DFT results

PBEsol run on Sn3Ge4 (Cm), neutral Ge-on-Sn antisite (site 1 of 6), 42-atom cell, Sn-rich finished: defect formation energy = -0.06 eV